DFT results

* Rb2KAu3Bi2 (R-3m), point defect V_Au×, supercell size: 32 atoms, reference: pure elements: r2SCAN meta-GGA (remark: doubtful) defect formation enthalpy ΔH_f 0.70 eV